Simulation summary

Task: estimate the HISS result for interstitial H in the near-interface region of the SiO₂/GaN(1-100) system (distance to interface 1 = 0.1 Å, in a-SiO₂, CN(O) = 1 at q = +1, CN(Si) = 1 at q = -1) (remark: one site in one model; a metastable level in HSE06; the H stays a proton, with its electrons on the stack's own atoms; its depth differs with its charge; the same calculation in HSE06 missed its lab check).
Answer: thermodynamic charge-state transition energy (+1/0) from the valence band top of GaN 3.71 eV

Task: estimate the HSE06 hybrid DFT result for an interfacial N dangling bond backed by two Si and one Ga, with F added, in Si₃N₄ on the polar faces of GaN (Ga-face (0001) GaN/a-Si₃N₄ interface 1, 1.3 Å into the Si₃N₄) (remark: one site in one model; the glass itself may hold the carrier; a lower structure may be missing; the passivant also bonds to other atoms; the passivant doesn't stay bonded at the defect; the defect moves or rebonds away from this site; this method missed its lab check).
Answer: thermodynamic charge-state transition energy (0/-1) from the valence band top of GaN 0.56 eV